Computed values

β-V2O(PO4) (I4_1/amd) | r²SCAN | formation energy from the elements: -2.5 eV per atom
Fe2Ti2O7 (C2/m) | r²SCAN+U and HSE06 | max. polar LO freq.: 1027 cm^-1
vacancy-ordered double perovskite Cs2PtCl6 (Fm-3m) | r²SCAN+rVV10 and r²SCAN | centre of the most intense infrared absorption band: 320 cm^-1 | highest infrared intensity among the vibrational modes: 324 km/mol | IR intensity summed over all modes: 452 km/mol | max. polar LO freq.: 330 cm^-1
tetragonal WSi2, hole carriers | r²SCAN+SOC (remark: The undoped crystal's own electrons and holes change the coefficient by 10 μV/K or more up to 10²⁰ per cm³ at 300 K, up to 10²¹ at 600 K and up to 10²¹ at 900 K, and the second set's often at heavier doping and lower temperature too. Those values, of which some even have their sign reversed, hang on the overlap, and on giving electrons and holes the same relaxation time. HSE06 gives these bands no gap) | Seebeck coefficient at 300 K and a carrier concentration of 1e+18 cm⁻³: -1 uV/K | Seebeck coefficient at 300 K and a carrier concentration of 1e+19 cm⁻³: -1 uV/K | Seebeck coefficient at 300 K and a carrier concentration of 1e+20 cm⁻³: -1 uV/K | Seebeck coefficient at 300 K and a carrier concentration of 1e+21 cm⁻³: 2 uV/K
Ag2ZnSiTe4 (I-4) | r²SCAN | powder SHG coefficient: 95.1 pm/V | maximum SHG coefficient d for parallel pump and harmonic polarizations: 130 pm/V | Miller δ: 0.168 pm/V
Ba2Hf3O8 (C2/m), hole carriers | HSE06+SOC | Seebeck coefficient at 300 K and a carrier concentration of 1e+18 cm⁻³: 761 uV/K | Seebeck coefficient at 300 K and a carrier concentration of 1e+19 cm⁻³: 563 uV/K | Seebeck coefficient at 300 K and a carrier concentration of 1e+20 cm⁻³: 365 uV/K | Seebeck coefficient at 300 K and a carrier concentration of 1e+21 cm⁻³: 172 uV/K
InAlVF6 (P312) | HSE06 | electronic part of the relative permittivity (εel): 2.37 | refraction index: 1.54 | linear birefringence: 0.001 | sub-gap reflectivity R: 0.045 | electronic dipole polarizability: 10.6 Å³ per formula unit
namansilite (NaMnSi2O6), at 600 K | r²SCAN+U | median heat-carrier MFP: 12 nm | median heat-carrier speed: 3.9 km/s | median relaxation time of heat-carrying phonons: 3.0 ps
AgAlTeS (Cc) | r²SCAN+rVV10 | first moment of the normalized silver partial phonon density of states: 73 cm^-1 | first moment of the normalized aluminum partial phonon density of states: 302 cm^-1 | first moment of the normalized tellurium partial phonon density of states: 112 cm^-1 | first moment of the normalized sulfur partial phonon density of states: 255 cm^-1
BaZnZr2N4 (Cmcm), electrons | r²SCAN+SOC (remark: The undoped crystal's own electrons and holes change the coefficient by 10 μV/K or more up to 10¹⁸ per cm³ at 900 K, and the second set's often at heavier doping and lower temperature too. Those values hang on the gap, and on giving electrons and holes the same relaxation time. r2SCAN usually makes a gap too narrow. HSE06 gives these bands a gap of 1.49 eV) | Seebeck coefficient at 900 K and a carrier concentration of 1e+18 cm⁻³: -465 uV/K | Seebeck coefficient at 900 K and a carrier concentration of 1e+19 cm⁻³: -377 uV/K | Seebeck coefficient at 900 K and a carrier concentration of 1e+20 cm⁻³: -192 uV/K | Seebeck coefficient at 900 K and a carrier concentration of 1e+21 cm⁻³: -68 uV/K
CaRh2B2 (Fddd) | HSE06+SOC | undoped conductivity σ along lattice vector a divided by scattering time τ at 300 K: 110 ×10¹⁸ per Ω m s | undoped conductivity σ along lattice vector a divided by scattering time τ at 600 K: 110 ×10¹⁸ per Ω m s | undoped conductivity σ along lattice vector a divided by scattering time τ at 900 K: 110 ×10¹⁸ per Ω m s | intrinsic σ/τ along b at 300 K: 130 ×10¹⁸ per Ω m s | intrinsic σ/τ along b at 600 K: 130 ×10¹⁸ per Ω m s | intrinsic σ/τ along b at 900 K: 140 ×10¹⁸ per Ω m s
Zr2Ni2InBi (I-42d) | r²SCAN+SOC (remark: The undoped crystal's own electrons and holes change the coefficient by 10 μV/K or more up to 10¹⁹ per cm³ at 600 K and up to 10²⁰ at 900 K, and the second set's often at heavier doping and lower temperature too. Those values, of which some even have their sign reversed, hang on the gap, and on giving electrons and holes the same relaxation time. HSE06 gives these bands a gap of 0.50 eV) | carrier concentration n = p in the undoped material at 300 K: 2.9e+15 per cm³ | carrier concentration n = p in the undoped material at 600 K: 1.6e+18 per cm³ | carrier concentration n = p in the undoped material at 900 K: 1.7e+19 per cm³
BaCu2F8 (C2), hole carriers | HSE06+SOC (remark: The holes are so heavy that they may hop rather than move in bands, which the calculation assumes) | maximum PF/τ at 300 K: 10 ×10¹⁰ W/(m K² s) | maximum PF/τ at 600 K: 15 ×10¹⁰ W/(m K² s) | maximum PF/τ at 900 K: 15 ×10¹⁰ W/(m K² s)
Bi2Si3O9 (P63/m), electrons | HSE06+SOC | Seebeck coefficient at 900 K and a carrier concentration of 1e+18 cm⁻³: -699 uV/K | Seebeck coefficient at 900 K and a carrier concentration of 1e+19 cm⁻³: -501 uV/K | Seebeck coefficient at 900 K and a carrier concentration of 1e+20 cm⁻³: -305 uV/K | Seebeck coefficient at 900 K and a carrier concentration of 1e+21 cm⁻³: -122 uV/K
SrGaF5 (C2/c) | r²SCAN | hull distance: 34 meV per atom | cohesive energy of the solid: 4.77 eV per atom | ρ_calc: 3.86 g/cc
brannerite-type MnV2O6 (C2/m), at 300 K | r²SCAN+U | median group speed of heat-carrying modes in the direction of poorest heat conduction: 1.8 km/s | median relaxation time of heat-carrying phonons along the lowest-κ direction: 1.5 ps
ZrS2 (P6_3mc) | r²SCAN+rVV10 and r²SCAN | Frohlich coupling strength for holes: 1.72 | E_bind of the hole polaron: 70 meV | hole polaron effective mass: 1.4 m_0 | averaged LO-phonon energy ELO: 39 meV
calcite-type MgCO3, hole carriers | r²SCAN+SOC | maximum PF/τ at 300 K: 45 ×10¹⁰ W/(m K² s) | maximum PF/τ at 600 K: 63 ×10¹⁰ W/(m K² s) | maximum PF/τ at 900 K: 67 ×10¹⁰ W/(m K² s)
Cs2TcF6 (P-3m1) | r²SCAN and HSE06 | max. polar LO freq.: 611 cm^-1
BaPt (P6_3/mmc), free carriers (electrons) | r²SCAN+SOC (remark: The undoped crystal's own electrons and holes change the coefficient by 10 μV/K or more up to 10²¹ per cm³ at 300 K, up to 10²¹ at 600 K and up to 10²¹ at 900 K, and the second set's often at heavier doping and lower temperature too. Those values hang on the overlap, and on giving electrons and holes the same relaxation time. HSE06 gives these bands no gap) | Seebeck coefficient at 300 K and a carrier concentration of 1e+18 cm⁻³: -10 uV/K | Seebeck coefficient at 300 K and a carrier concentration of 1e+19 cm⁻³: -10 uV/K | Seebeck coefficient at 300 K and a carrier concentration of 1e+20 cm⁻³: -12 uV/K | Seebeck coefficient at 300 K and a carrier concentration of 1e+21 cm⁻³: -23 uV/K
Y4O4S3 (Amm2) | r²SCAN | powder SHG coefficient: 4.42 pm/V | maximum SHG coefficient d for parallel pump and harmonic polarizations: 7.72 pm/V | Miller δ: 0.049 pm/V
Zn2Si2AsP3 (C2) | r²SCAN | dominant Raman mode frequency: 331 cm^-1 | % of total integrated Raman intensity in the dominant peak: 18 | Raman efficiency of the strongest peak: 430 ×10⁻⁹ per cm per sr | summed Raman efficiency ΣS_i (all peaks): 2400 ×10⁻⁹ per cm per sr | average high-frequency dielectric constant ε∞: 9.84
Ca2AlTaO6 (P2_1/c), at 600 K | r²SCAN | median heat-carrier MFP: 15 nm | median heat-carrier speed: 3.6 km/s | median relaxation time of heat-carrying phonons: 3.8 ps
AlSiP3 (Pnma) | r²SCAN+SOC (remark: The undoped crystal's own electrons and holes change the coefficient by 10 μV/K or more up to 10¹⁸ per cm³ at 600 K and up to 10¹⁹ at 900 K, and the second set's often at heavier doping and lower temperature too. Those values hang on the gap, and on giving electrons and holes the same relaxation time. r2SCAN usually makes a gap too narrow. HSE06 gives these bands a gap of 0.87 eV) | undoped conductivity σ along lattice vector a divided by scattering time τ at 300 K: 0.00015 ×10¹⁸ per Ω m s | undoped conductivity σ along lattice vector a divided by scattering time τ at 600 K: 0.062 ×10¹⁸ per Ω m s | undoped conductivity σ along lattice vector a divided by scattering time τ at 900 K: 0.57 ×10¹⁸ per Ω m s | intrinsic σ/τ along b at 300 K: 5.2e-05 ×10¹⁸ per Ω m s | intrinsic σ/τ along b at 600 K: 0.021 ×10¹⁸ per Ω m s | intrinsic σ/τ along b at 900 K: 0.20 ×10¹⁸ per Ω m s